First-principles data

## Fe₂SbSe (P6̄m2, #187)
DFT-LDA results
average DOS within approximately ±0.4 eV of the Fermi level: 1.040 states/eV per atom
spin polarization P close to the Fermi level: -32.26 %
maximum spin magnetic moment on a single atom: 1.251 Bohr magnetons